Calculated properties

PbAs2Se2Te2 (space group R-3m), fixed PbAs2S2Te2 cell; rVV10 (remark: without LO-TO splitting); highest optical phonon frequency at Γ: 205 1/cm
MoSeTe, sheet, strained +3% along both in-plane axes; DFT-PBE (remark: without LO-TO splitting); highest optical phonon frequency at Γ: 307 1/cm